Calculations on a defect pair of a substitutional boron atom and the carbon interstitial in Si (lowest-energy configuration for each charge state) with hybrid DFT (HSE06) yield a transition level above valence band (+1/0) of 0.13 eV, a pressure coefficient of the transition level's height above the valence band (+1/0) of 11 meV/GPa and a pressure coefficient of the transition level's depth below the conduction band (+1/0) of -29 meV/GPa.
With DFT (r2SCAN), we obtain for vacancy-mediated tin diffusion in titanium silicide (Ti₅Si₃) (P6₃/mcm) (occupying the Ti lattice site, associated with a missing Ti atom) a magnetic moment of Sn (in the lowest state) of 0.0 μB, a relaxation volume (in the lowest state) of -1.2 Å³, a shortest Sn-Si distance (in the lowest state) of 2.67 Å and a shortest Sn-Ti distance (in the lowest state) of 3.05 Å.
Calculations on calcium at the aluminum position in α-Al₂O₃ (net spin moment: 3 μB for charge +2, 2 μB for charge +1) with HISS (remark: the spin is unsure; from an extrapolated curve; such values missed their lab check) yield a relaxation energy (charge +2, from the geometry of charge +1) of 1.48 eV and a Huang Rhys factor (charge +2, from the geometry of charge +1) of 23.
Calculations on a Zr atom (bonded to 7 O at 2.08 to 2.60 Å; 3.4 Å from the defect's centre; 2.9 Å into the orthorhombic Hf0.5Zr0.5O2 from the electrode's outer plane that the polarization points towards) at H on O's site (1.1 Å outside the electrode's outer plane that the polarization points towards) in a stack of orthorhombic Hf0.5Zr0.5O2 between W(001) electrodes with 6.0 more O per nm² with LAK ΔSCF on r2SCAN geometries (remark: atoms' shifts narrowly missed their lab check; one small model of the interface; the stack has a lower, rebuilt form; includes a wider rearrangement of the stack; a final state screened by an electron from the metal, up to 1 eV under the poorly screened one; the oxide's binding energies are probably too high) yield a difference of the Zr 3d binding energy from that of gaseous ZrF4 (the solid's counted from the Fermi level, and the gas's from the vacuum level) of -9.58 eV.
Calculations on the reaction cyclo[C(CHCH)CHCHCHCHCH]* → cyclo[C(CCH)CHCHCHCHCH]* + H* on Mo(110) with harmonic transition-state theory on optB88-vdW//rev-vdW-DF2 (remark: the same calculation in rev-vdW-DF2 missed its lab check on barriers) yield a log10 of the forward rate constant in s⁻¹ (200 °C) of 8.5, a log10 of the forward rate constant in s⁻¹ (300 °C) of 9.3, a log10 of the forward rate constant in s⁻¹ (400 °C) of 9.9 and a log10 of the backward rate constant in s⁻¹ (300 °C, per site at unit coverages) of 3.2.
Calculations on the reaction SiH3(NiPr2) → SiH2(NiPr2)* + H* (SiH3(NiPr2) = (diisopropylamino)silane) at a full inhibitor layer of butanethiol (bound by BuSH → C4H9S* + ½ H2; 6.1 per nm²), less one molecule per cell, on bare Cu(111) surface (at a gas pressure of 10 Pa, in a 1.48 nm² simulation cell) with transition-state theory on r2SCAN+rVV10 (remark: not checked against measurements; with estimated vibrations) yield a Arrhenius activation energy of the reaction from the adsorbed state (250 °C) of 1.64 eV, a log10 of the prefactor of the reaction from the adsorbed state in s⁻¹ (250 °C) of 12.4, a log10 of the rate constant of the reaction from the adsorbed state in s⁻¹ (250 °C) of -3.4, a log10 of the reverse rate constant in s⁻¹ (250 °C) of 8.4 and a log10 of the reaction probability per collision (250 °C) of -17.0.
With transition-state theory on rev-vdW-DF2//r2SCAN+rVV10, we obtain for the reaction [C2H3O2]* + MoO2Br2 → Br* + [C2H3O2]MoO2Br* at a full inhibitor layer of acetic acid (bound by AcOH → C2H3O2* + ½ H2; 5.6 per nm²) on pristine TiN(100) (at a gas pressure of 10 Pa, in a 1.78 nm² simulation cell) (remark: not checked against measurements; from a constrained structure, not a true saddle; in the adsorbed product the ligand only bridges to the surface; the adsorbed precursor is ionized, so this holds only at about one per cell; the constraint may raise the top; the product can fall back, so it assumes a further step that takes 1 s; with estimated vibrations) a log10 of the net rate per site in s⁻¹, ignoring competing reactions (250 °C) of -15.9, a log10 of the net rate per site in s⁻¹, ignoring competing reactions (400 °C) of -15.8 and a log10 of the net rate per site in s⁻¹, ignoring competing reactions (550 °C) of -15.6.
Calculations on an O atom (bonded to 2 In and 1 Ga; 2.46 Å from the defect) at interstitial H (charge +1; as a hydroxyl; nearest metals Zn at 2.4 Å, Ga at 2.5 Å, In at 2.8 Å, In at 2.9 Å and Zn at 2.9 Å) in amorphous InGaZnO4 with LAK on r2SCAN geometries (remark: such values missed their lab check; a learned potential made the glass; includes a lasting rearrangement of the glass; the sign means little, as η is near 1) yield a quadrupole coupling C_Q of ¹⁷O of -4.84 MHz.
Calculations on adsorbed SiCl₃I on Co/Si-terminated CoSi(100) with RPBE//rev-vdW-DF2 (remark: the same calculation in rev-vdW-DF2 missed its lab check) yield an adsorption energy (negative if bound) of 0.12 eV and a formation energy (against HCl(g), SiH4(g), HI(g) and H2(g)) of -2.50 eV.
Calculations on a defect pair of silicon at the hafnium position and the hydrogen interstitial in m-HfO₂ (C1-symmetric defect with net charge -1) with HSE06 at r2SCAN's lattice yield a bond length Si-H (at the defect) of 1.401 Å.
With r2SCAN-D4/SMD//B3LYP-D4 with no outer waters and a literature proton hydration energy, we obtain for the acid dissociation equilibrium C₂H₇NO ⇌ H⁺ + C₂H₆NO⁻ in aqueous solution (ligand, in any protonation state: ethanolamine) (remark: the same calculation in ωB97M-V/SMD missed its lab check; the method's mean absolute error on like measurements is 3.4 log units) a pKa at 25 °C of 24.9.
Calculations on Ta migration by the vacancy mechanism in monoclinic ZrO2 (P21/c) (path: the lowest for long-range travel along one line, on Zr's site, paired with a vacancy of Zr, charge -3) with DFT-PBEsol (remark: a rival form or path lies close; not checked against measurements) yield a lowest principal value of the saddle's elastic dipole less the ground state's orientation average (positive if it expands the crystal) of -16.7 eV, a middle principal value of the saddle's elastic dipole less the ground state's orientation average (positive if it expands the crystal) of -1.8 eV and a highest principal value of the saddle's elastic dipole less the ground state's orientation average (positive if it expands the crystal) of 6.6 eV.
With hybrid DFT (HSE06), we obtain for manganese at the silicon position in beta-N₄Si₃ (charge -1, spin 2, about Cs symmetry, nucleus: Si with 4 N at 1.69 to 1.75 Å, 3.1 Å from the atom with the most spin, mean of 2 alike) (remark: the isotropic part lacks core polarization) an isotropic ²⁹Si hyperfine coupling a of -5.14 MHz and an axial ²⁹Si hyperfine coupling b (A∥ = a + 2b) of -0.65 MHz.
Calculations on an In atom (neighbours O at 2.09, 2.11, 2.16, 2.18 and 2.28 Å; H at 2.44 Å; nearest metal Ga at 3.14 Å; 2.11 Å from the defect) at an O vacancy holding two H (charge +1; as H2; the missing O was bonded to 1 In and 2 Ga; nearest metals Ga at 1.8 Å, In at 2.1 Å, Ga at 3.0 Å, Ga at 3.0 Å and Ga at 3.2 Å) in amorphous In-Ga-O with In:Ga = 1:1 with DFT (r2SCAN) (remark: a learned potential made the glass; it may ionize in a larger cell; this form is never the stable one in HSE06) yield a net s spin on the atom (in its PAW sphere) of 0.038 electrons, a net p spin on the atom (in its PAW sphere) of 0.030 electrons and a net d spin on the atom (in its PAW sphere) of 0.009 electrons.
With hybrid DFT (HSE06), we obtain for Sn on S's site in free-standing monolayer 2H-MoS2 (remark: not checked against measurements) a formation energy when neutral (from α-Sn and α-S) of 2.93 eV.
Calculations on Rh(C₂H₄)(CO)₂* → Rh(CO)₂* + C₂H₄* on Rh(111) with RPBE//rev-vdW-DF2 (remark: this method puts whole depositions too far uphill) yield a reaction energy (each species adsorbed separately) of 0.36 eV.